First-principles data

r2SCAN run on PbBeF4 (space group I41/amd) finished: ab-plane hole mass = 2.1 mₑ, m*_h,∥c = 6.7 mₑ
r2SCAN+rVV10 run on KGdSeS (space group R3m) finished: ΔE_f = -2.09 eV atom⁻¹
r2SCAN run on Fe13Ga9 (space group C2/m) finished: mean Bader atomic volume of iron = 12.1 Å³, mean Bader atomic volume of gallium = 14.4 Å³
r2SCAN+rVV10 shifted to the HSE06 gap run on C4H14N2O16Se6Zn2 (space group P-1, no. 2) finished: n(589 nm) at 53° from the b axis = 1.79, 589 nm refractive index for polarization 14° off the c-axis = 1.81, RI at 589 nm (vibration direction 26° from a) = 1.90
r2SCAN shifted to the HSE06 gap run on Na2MgF4 (sodium magnesium fluoride) (space group Pbam, no. 55) finished: refractive index along the a axis at 589 nm = 1.34, n_b(589 nm) = 1.34, refractive index n_c at 589 nm = 1.35
HSE06 run on C12H24MnN10O8 (space group P-1) finished: theoretical min. direct gap = 3.59 eV
r2SCAN run on Hf3Ni7Si4 (hafnium nickel silicide) (space group C2/m, no. 12) finished: real part ε_1 of the complex permittivity for 633 nm light = 2.2, imaginary part of the dielectric function at 633 nm = 21
r2SCAN run on intermetallic CaNiCuZn (space group R3m, no. 160) finished: Ni 3d orbital occupancy per atom = 9.1, occupied Ni 3d band center relative to the Fermi level = -1.52 eV, Cu 3d orbital occupancy per atom = 9.8, occupied Cu 3d band center relative to the Fermi level = -3.25 eV, Zn 3d orbital occupancy per atom = 10, occupied Zn 3d band center relative to the Fermi level = -7.33 eV